We ran r2SCAN+rVV10 on orthorhombic ordered CrIn0.5Ga0.5O4 (Imm2, #44) and found that its magnetic moment per atom is 0.17 μB/atom.
We ran rMGGAC on tetragonal MgCoGa (I4mm, #107) (on the lattice of MgRuGa) and found that its magnetic moment per atom is 0.50 μB/atom.
We ran LAK on tetragonal FeNi2HgN (P4/mmm, #123) (on the lattice of FeNi2ZnN) and found that its magnetic moment per atom is 0.55 μB/atom.
When rhombohedral Zr2Cu3Ga (R-3m, #166) is calculated with PBEsol, the magnetic moment per atom is 0.26 μB/atom.